With r²SCAN, we obtain for an In atom (neighbours O at 2.09, 2.16, 2.17, 2.17, 2.19 and 2.59 Å; nearest metal Ga at 3.00 Å; 4.67 Å from the defect) at an O vacancy (charge +1; the missing O was bonded to 1 In, 1 Ga and 1 Zn; nearest metals Ga at 1.8 Å, In at 2.3 Å, Zn at 2.6 Å, Ga at 3.4 Å and Zn at 3.5 Å) in amorphous In-Ga-Zn-O (In:Ga:Zn = 2:1:1) (remark: a learned potential made the glass; it may ionize in a larger cell; this form is never the stable one in HSE06) an integrated s spin density within the atom's PAW sphere of 0.003 electrons, a p-orbital spin population in the atom's PAW sphere of 0.001 electrons and a nd↑ − nd↓ in the atom's PAW sphere of 0.000 electrons.
With HSE06 on r2SCAN geometries, we obtain for a Zn atom (neighbours O at 1.90, 1.99, 2.02 and 2.31 Å; nearest metal Zn at 2.87 Å; 2.35 Å from the defect) at interstitial H (charge 0; as H on metal; nearest metals Zn at 1.7 Å, In at 2.2 Å, Zn at 2.4 Å, Zn at 2.6 Å and Zn at 3.2 Å) in amorphous In-Ga-Zn-O (In:Ga:Zn = 1:1:2) (remark: a learned potential made the glass; the structure isn't a minimum in HSE06; this form is never the stable one in HSE06) an integrated s spin density within the atom's PAW sphere of -0.002 electrons, a p-orbital spin population in the atom's PAW sphere of -0.002 electrons and a nd↑ − nd↓ in the atom's PAW sphere of 0.004 electrons.
Calculations on a Zn atom (neighbours O at 1.96, 2.01, 2.15, 2.20 and 2.41 Å; H at 1.81 Å; nearest metal Zn at 2.82 Å; 1.81 Å from the defect) at interstitial H (charge 0; as H on metal; nearest metals Zn at 1.8 Å, Zn at 1.8 Å, Ga at 2.9 Å, Ga at 2.9 Å and Zn at 3.2 Å) in amorphous In-Ga-Zn oxide (In:Ga:Zn = 1:3:6) with HSE06 on r2SCAN geometries (remark: a learned potential made the glass; the structure isn't a minimum in HSE06; this form is never the stable one in HSE06) yield an integrated s spin density within the atom's PAW sphere of -0.003 electrons, a p-orbital spin population in the atom's PAW sphere of 0.013 electrons and a nd↑ − nd↓ in the atom's PAW sphere of 0.041 electrons.
Calculations on an O atom (neighbours Zn at 2.06 Å (which has 4 O), In at 2.09 Å (6 O), In at 2.12 Å (5 O); 2.38 Å from the defect) at interstitial H (charge 0; as H on metal; nearest metals Zn at 1.7 Å, Zn at 1.9 Å, Zn at 2.7 Å, In at 3.0 Å and Zn at 3.1 Å) in amorphous In-Ga-Zn-O (In:Ga:Zn = 3:1:2) with HSE06 on r2SCAN geometries (remark: a learned potential made the glass; the structure isn't a minimum in HSE06; this form is never the stable one in HSE06) yield an integrated s spin density within the atom's PAW sphere of 0.007 electrons and a p-orbital spin population in the atom's PAW sphere of 0.115 electrons.
With LAK on r2SCAN geometries, we obtain for a Zn atom (neighbours O at 1.87, 1.94 and 1.95 Å; nearest metal Zn at 2.98 Å; 2.09 Å from the defect) at an O vacancy (charge +1; the missing O was bonded to 1 Ga and 3 Zn; nearest metals Ga at 2.0 Å, Zn at 2.1 Å, Zn at 2.3 Å, Zn at 2.4 Å and Zn at 3.5 Å) in a-Ga-Zn-O (cation ratio Ga:Zn = 1:2) (remark: a learned potential made the glass; this form is never the stable one in HSE06) an integrated s spin density within the atom's PAW sphere of 0.006 electrons, a p-orbital spin population in the atom's PAW sphere of 0.013 electrons and a nd↑ − nd↓ in the atom's PAW sphere of 0.013 electrons.
Calculations on an In atom (neighbours O at 2.11, 2.12, 2.17, 2.18 and 2.22 Å; nearest metal Ga at 3.00 Å; 2.24 Å from the defect) at an O vacancy (charge +1; the missing O was bonded to 4 In; nearest metals In at 2.1 Å, In at 2.2 Å, In at 2.6 Å, In at 2.6 Å and In at 3.7 Å) in amorphous In-Ga-Zn-O (In:Ga:Zn = 3:1:1) with HSE06 on r2SCAN geometries (remark: a learned potential made the glass; the structure isn't a minimum in HSE06; it may ionize in a larger cell; this form is never the stable one in HSE06) yield an integrated s spin density within the atom's PAW sphere of 0.030 electrons, a p-orbital spin population in the atom's PAW sphere of 0.019 electrons and a nd↑ − nd↓ in the atom's PAW sphere of 0.006 electrons.
With LAK on r2SCAN geometries, we obtain for an In atom (neighbours O at 2.06, 2.07, 2.09, 2.18 and 2.46 Å; nearest metal In at 3.15 Å; 2.09 Å from the defect) at an O vacancy (charge +1; the missing O was bonded to 2 In and 1 Ga; nearest metals In at 2.0 Å, In at 2.1 Å, Ga at 2.3 Å, Ga at 3.5 Å and In at 3.8 Å) in InGaZnO4 quenched into the amorphous state at 270 K ps⁻¹ (remark: a learned potential made the glass; this form is never the stable one in HSE06) an integrated s spin density within the atom's PAW sphere of 0.006 electrons, a p-orbital spin population in the atom's PAW sphere of 0.004 electrons and a nd↑ − nd↓ in the atom's PAW sphere of 0.004 electrons.
With LAK on r2SCAN geometries, we obtain for an O atom (neighbours Zn at 1.91 Å (which has 4 O), In at 2.17 Å (6 O), In at 2.21 Å (6 O), In at 2.23 Å (6 O); 2.35 Å from the defect) at interstitial H (charge 0; as H on metal; nearest metals Zn at 2.0 Å, In at 2.2 Å, Zn at 2.6 Å, In at 2.8 Å and In at 3.1 Å) in amorphous In-Ga-Zn-O (In:Ga:Zn = 4:1:1) (remark: a learned potential made the glass; the structure isn't a minimum in HSE06; this form is never the stable one in HSE06) an integrated s spin density within the atom's PAW sphere of 0.004 electrons and a p-orbital spin population in the atom's PAW sphere of 0.071 electrons.
Calculations on an In atom (neighbours O at 2.02, 2.06, 2.15 and 2.17 Å; H at 2.40 Å; nearest metal In at 3.20 Å; 2.4 Å from the defect) at an O vacancy holding one H (charge 0; as H on metal; the missing O was bonded to 2 In, 1 Ga and 1 Zn; nearest metals Ga at 1.9 Å, In at 2.4 Å, Zn at 2.5 Å, In at 2.6 Å and In at 3.6 Å) in amorphous In-Ga-Zn-O (In:Ga:Zn = 3:2:1) with LAK on r2SCAN geometries (remark: a learned potential made the glass; it may ionize in a larger cell; this form is never the stable one in HSE06) yield an integrated s spin density within the atom's PAW sphere of 0.002 electrons, a p-orbital spin population in the atom's PAW sphere of 0.005 electrons and a nd↑ − nd↓ in the atom's PAW sphere of 0.003 electrons.
Calculations on an O atom (neighbours Ga at 1.87 Å (which has 4 O), Zn at 1.97 Å (3 O), Zn at 2.02 Å (4 O), Zn at 2.10 Å (5 O); 2.85 Å from the defect) at an O vacancy (charge +1; the missing O was bonded to 1 In and 3 Zn; nearest metals Zn at 1.7 Å, Zn at 1.9 Å, In at 2.1 Å, Zn at 2.5 Å and Ga at 3.6 Å) in amorphous In-Ga-Zn-O (In:Ga:Zn = 1:1:4) with HSE06 on r2SCAN geometries (remark: a learned potential made the glass; it may ionize in a larger cell; this form is never the stable one in HSE06) yield an integrated s spin density within the atom's PAW sphere of 0.005 electrons and a p-orbital spin population in the atom's PAW sphere of 0.039 electrons.
Calculations on a Ga atom (neighbours O at 1.81, 1.86 and 1.87 Å; H at 1.65 Å; nearest metal Ga at 2.72 Å; 1.65 Å from the defect) at an O vacancy holding one H (charge 0; as H on metal; the missing O was bonded to 2 Ga and 1 Zn; nearest metals Ga at 1.8 Å, Zn at 2.0 Å, Ga at 2.2 Å, Ga at 2.6 Å and Ga at 2.8 Å) in amorphous Ga-Zn oxide (Ga:Zn = 5:1) with LAK on r2SCAN geometries (remark: a learned potential made the glass; this form is never the stable one in HSE06) yield an integrated s spin density within the atom's PAW sphere of 0.003 electrons, a p-orbital spin population in the atom's PAW sphere of 0.016 electrons and a nd↑ − nd↓ in the atom's PAW sphere of 0.004 electrons.
With r²SCAN, we obtain for a Zn atom (neighbours O at 2.00, 2.05, 2.05 and 2.06 Å; nearest metal Zn at 2.59 Å; 2.32 Å from the defect) at an O vacancy (charge +1; the missing O was bonded to 2 In and 2 Zn; nearest metals Zn at 1.8 Å, Zn at 2.3 Å, In at 2.4 Å, In at 2.6 Å and Zn at 2.8 Å) in a-In-Zn-O (cation ratio In:Zn = 1:3) (remark: a learned potential made the glass; it may ionize in a larger cell; this form is never the stable one in HSE06) an integrated s spin density within the atom's PAW sphere of 0.019 electrons, a p-orbital spin population in the atom's PAW sphere of 0.019 electrons and a nd↑ − nd↓ in the atom's PAW sphere of 0.016 electrons.
Calculations on an In atom (neighbours O at 2.10, 2.11, 2.12, 2.14 and 2.15 Å; nearest metal Ga at 2.93 Å; 4.26 Å from the defect) at an O vacancy holding two H (charge +1; as two H on metals; the missing O was bonded to 1 In and 2 Ga; nearest metals Ga at 1.8 Å, In at 2.4 Å, In at 3.1 Å, Ga at 3.3 Å and Ga at 3.4 Å) in a-In-Ga-O (cation ratio In:Ga = 1:2) with r²SCAN (remark: a learned potential made the glass; this form is never the stable one in HSE06) yield an integrated s spin density within the atom's PAW sphere of 0.001 electrons, a p-orbital spin population in the atom's PAW sphere of 0.001 electrons and a nd↑ − nd↓ in the atom's PAW sphere of 0.001 electrons.
With r²SCAN, we obtain for an In atom (neighbours O at 2.10, 2.10, 2.15, 2.24, 2.25 and 2.32 Å; nearest metal Ga at 2.92 Å; 4.6 Å from the defect) at interstitial H (charge 0; as H on metal; nearest metals Ga at 2.2 Å, In at 2.8 Å, Ga at 2.8 Å, Ga at 3.0 Å and Ga at 3.1 Å) in a-In-Ga-O (cation ratio In:Ga = 1:5) (remark: a learned potential made the glass; the structure isn't a minimum in HSE06; this form is never the stable one in HSE06) an integrated s spin density within the atom's PAW sphere of 0.001 electrons, a p-orbital spin population in the atom's PAW sphere of 0.002 electrons and a nd↑ − nd↓ in the atom's PAW sphere of 0.001 electrons.
Calculations on a Ga atom (neighbours O at 1.81, 1.83, 1.86 and 1.96 Å; nearest metal Zn at 2.74 Å; 4.65 Å from the defect) at an O vacancy (charge +1; the missing O was bonded to 3 Ga; nearest metals Ga at 1.8 Å, Ga at 1.9 Å, Ga at 2.7 Å, Ga at 3.4 Å and Zn at 3.4 Å) in a-Ga-Zn-O (cation ratio Ga:Zn = 2:1) with r²SCAN (remark: a learned potential made the glass; this form is never the stable one in HSE06) yield an integrated s spin density within the atom's PAW sphere of 0.006 electrons, a p-orbital spin population in the atom's PAW sphere of 0.005 electrons and a nd↑ − nd↓ in the atom's PAW sphere of 0.000 electrons.
Calculations on an In atom (neighbours O at 2.07, 2.09, 2.15, 2.34 and 2.36 Å; H at 2.18 Å; nearest metal Zn at 3.11 Å; 2.18 Å from the defect) at interstitial H (charge 0; as H on metal; nearest metals Zn at 1.8 Å, Zn at 2.0 Å, In at 2.2 Å, Zn at 3.1 Å and Zn at 3.1 Å) in amorphous In-Zn oxide (In:Zn = 1:2) with LAK on r2SCAN geometries (remark: a learned potential made the glass; the structure isn't a minimum in HSE06; this form is never the stable one in HSE06) yield an integrated s spin density within the atom's PAW sphere of -0.006 electrons, a p-orbital spin population in the atom's PAW sphere of -0.003 electrons and a nd↑ − nd↓ in the atom's PAW sphere of 0.006 electrons.
Calculations on a Zn atom (neighbours O at 1.92, 1.93, 1.99 and 2.00 Å; H at 2.12 Å; nearest metal Zn at 2.69 Å; 2.12 Å from the defect) at interstitial H (charge 0; as H on metal; nearest metals Zn at 1.7 Å, Zn at 1.8 Å, Zn at 2.1 Å, Zn at 3.0 Å and Zn at 3.1 Å) in a-In-Zn-O (cation ratio In:Zn = 1:5) with LAK on r2SCAN geometries (remark: a learned potential made the glass; the structure isn't a minimum in HSE06; this form is never the stable one in HSE06) yield an integrated s spin density within the atom's PAW sphere of -0.005 electrons, a p-orbital spin population in the atom's PAW sphere of -0.005 electrons and a nd↑ − nd↓ in the atom's PAW sphere of 0.032 electrons.
With LAK on r2SCAN geometries, we obtain for an In atom (neighbours O at 2.11, 2.12, 2.24, 2.25, 2.25, 2.41 and 2.52 Å; nearest metal Ga at 3.01 Å; 4.79 Å from the defect) at an O vacancy (charge +1; the missing O was bonded to 3 In and 1 Ga; nearest metals In at 2.1 Å, In at 2.2 Å, In at 2.5 Å, Ga at 3.2 Å and Ga at 3.2 Å) in amorphous In-Ga oxide (In:Ga = 1:1) (remark: a learned potential made the glass; this form is never the stable one in HSE06) an integrated s spin density within the atom's PAW sphere of 0.005 electrons, a p-orbital spin population in the atom's PAW sphere of 0.002 electrons and a nd↑ − nd↓ in the atom's PAW sphere of 0.000 electrons.
Calculations on an In atom (neighbours O at 2.12, 2.14, 2.15, 2.32, 2.40 and 2.45 Å; nearest metal Zn at 2.94 Å; 4.39 Å from the defect) at an O vacancy (charge +1; the missing O was bonded to 3 In; nearest metals In at 2.0 Å, In at 2.1 Å, In at 2.9 Å, In at 3.2 Å and In at 3.7 Å) in a-In-Zn-O (cation ratio In:Zn = 2:1) with HSE06 on r2SCAN geometries (remark: a learned potential made the glass; it may ionize in a larger cell; this form is never the stable one in HSE06) yield an integrated s spin density within the atom's PAW sphere of 0.005 electrons, a p-orbital spin population in the atom's PAW sphere of 0.001 electrons and a nd↑ − nd↓ in the atom's PAW sphere of 0.000 electrons.
Calculations on an In atom (neighbours O at 2.01, 2.04, 2.06 and 2.10 Å; nearest metal Zn at 2.88 Å; 4.49 Å from the defect) at an O vacancy (charge +1; the missing O was bonded to 2 Ga and 1 Zn; nearest metals Ga at 1.7 Å, Zn at 2.9 Å, Ga at 3.0 Å, Ga at 3.1 Å and Ga at 3.3 Å) in amorphous In-Ga-Zn-O (In:Ga:Zn = 1:3:2) with HSE06 on r2SCAN geometries (remark: a learned potential made the glass; this form is never the stable one in HSE06) yield an integrated s spin density within the atom's PAW sphere of 0.008 electrons, a p-orbital spin population in the atom's PAW sphere of 0.004 electrons and a nd↑ − nd↓ in the atom's PAW sphere of 0.000 electrons.
Calculations on a Ga atom (neighbours O at 1.88, 1.91 and 1.94 Å; nearest metal In at 2.99 Å; 1.81 Å from the defect) with the most spin in its sphere at an O vacancy holding one H (charge 0; as H on metal; the missing O was bonded to 3 In and 1 Ga; nearest metals Ga at 1.8 Å, In at 2.4 Å, In at 2.5 Å, In at 2.6 Å and Ga at 3.4 Å) in amorphous In-Ga-Zn-O (In:Ga:Zn = 2:1:2) with LAK on r2SCAN geometries (remark: a learned potential made the glass; it may ionize in a larger cell; this form is never the stable one in HSE06) yield an integrated s spin density within the atom's PAW sphere of 0.193 electrons, a p-orbital spin population in the atom's PAW sphere of 0.133 electrons and a nd↑ − nd↓ in the atom's PAW sphere of -0.005 electrons.
Calculations on a Zn atom (neighbours O at 1.94, 2.02, 2.03 and 2.11 Å; H at 1.89 Å; nearest metal Zn at 2.80 Å; 1.89 Å from the defect) at interstitial H (charge 0; as H on metal; nearest metals Zn at 1.8 Å, Zn at 1.9 Å, Ga at 2.5 Å, Ga at 3.2 Å and Zn at 3.5 Å) in amorphous Ga-Zn oxide (Ga:Zn = 1:1) with r²SCAN (remark: a learned potential made the glass; the structure isn't a minimum in HSE06; this form is never the stable one in HSE06) yield an integrated s spin density within the atom's PAW sphere of -0.006 electrons, a p-orbital spin population in the atom's PAW sphere of 0.001 electrons and a nd↑ − nd↓ in the atom's PAW sphere of 0.039 electrons.
Calculations on an O atom (neighbours Zn at 1.88 Å (which has 2 O), Zn at 2.01 Å (3 O), Ga at 2.05 Å (5 O), Zn at 2.23 Å (4 O); 2.55 Å from the defect) at an O vacancy holding one H (charge 0; as H on metal; the missing O was bonded to 4 Zn; nearest metals Zn at 1.8 Å, Zn at 1.8 Å, Zn at 2.2 Å, Zn at 2.7 Å and Zn at 3.3 Å) in a-Ga-Zn-O (cation ratio Ga:Zn = 1:5) with LAK on r2SCAN geometries (remark: a learned potential made the glass; it may ionize in a larger cell; this form is never the stable one in HSE06) yield an integrated s spin density within the atom's PAW sphere of 0.006 electrons and a p-orbital spin population in the atom's PAW sphere of 0.063 electrons.
With r²SCAN, we obtain for a Zn atom (neighbours O at 1.96, 2.02 and 2.04 Å; nearest metal Zn at 2.78 Å; 1.72 Å from the defect) with the most spin in its sphere at an O vacancy (charge +1; the missing O was bonded to 1 In and 2 Zn; nearest metals Zn at 1.7 Å, Zn at 1.9 Å, In at 2.4 Å, In at 3.4 Å and Zn at 3.6 Å) in a-In-Zn-O (cation ratio In:Zn = 1:1) (remark: a learned potential made the glass; it may ionize in a larger cell; this form is never the stable one in HSE06) an integrated s spin density within the atom's PAW sphere of 0.083 electrons, a p-orbital spin population in the atom's PAW sphere of 0.065 electrons and a nd↑ − nd↓ in the atom's PAW sphere of -0.005 electrons.
With r²SCAN, we obtain for an In atom (neighbours O at 2.06, 2.10, 2.12, 2.16, 2.40 and 2.64 Å; nearest metal Ga at 3.18 Å; 4.85 Å from the defect) at an O vacancy (charge +1; the missing O was bonded to 1 In, 1 Ga and 1 Zn; nearest metals Ga at 1.9 Å, Zn at 2.0 Å, In at 2.9 Å, Ga at 3.1 Å and Ga at 3.2 Å) in amorphous In-Ga-Zn-O (In:Ga:Zn = 1:2:1) (remark: a learned potential made the glass; this form is never the stable one in HSE06) an integrated s spin density within the atom's PAW sphere of 0.002 electrons, a p-orbital spin population in the atom's PAW sphere of 0.001 electrons and a nd↑ − nd↓ in the atom's PAW sphere of 0.001 electrons.
Calculations on an H atom (neighbours Zn at 1.71 Å (which has 3 O), Zn at 1.85 Å (3 O), Zn at 1.96 Å (4 O); nearest O at 2.57 and 2.59 Å; H at 1.96 Å) at an O vacancy holding two H (charge +1; as two H on metals; the missing O was bonded to 4 Zn; nearest metals Zn at 1.8 Å, Zn at 1.9 Å, Zn at 1.9 Å, Zn at 2.1 Å and Ga at 3.5 Å) in amorphous In-Ga-Zn-O (In:Ga:Zn = 5:1:6) with LAK on r2SCAN geometries (remark: a learned potential made the glass; the structure isn't a minimum in HSE06; this form is never the stable one in HSE06) yield an integrated s spin density within the atom's PAW sphere of 0.101 electrons.
With r²SCAN, we obtain for a Ga atom (neighbours O at 1.85, 1.88, 1.90 and 1.97 Å; nearest metal Ga at 2.71 Å; 1.87 Å from the defect) at an O vacancy (charge +1; the missing O was bonded to 3 Ga; nearest metals Ga at 1.8 Å, Ga at 1.9 Å, Ga at 2.6 Å, Ga at 3.1 Å and Ga at 3.5 Å) in amorphous Ga2O3 (remark: a learned potential made the glass; this form is never the stable one in HSE06) an integrated s spin density within the atom's PAW sphere of 0.018 electrons, a p-orbital spin population in the atom's PAW sphere of 0.024 electrons and a nd↑ − nd↓ in the atom's PAW sphere of 0.009 electrons.
Calculations on an O atom (neighbours Ga at 1.84 Å (which has 3 O), In at 2.09 Å (5 O), In at 2.15 Å (6 O); 3.53 Å from the defect) at an O vacancy holding one H (charge 0; as H on metal; the missing O was bonded to 1 In and 2 Ga; nearest metals Ga at 1.9 Å, In at 1.9 Å, Ga at 2.1 Å, Ga at 3.1 Å and Ga at 3.6 Å) in amorphous In-Ga-Zn-O (In:Ga:Zn = 2:3:1) with HSE06 on r2SCAN geometries (remark: a learned potential made the glass; this form is never the stable one in HSE06) yield an integrated s spin density within the atom's PAW sphere of 0.005 electrons and a p-orbital spin population in the atom's PAW sphere of 0.056 electrons.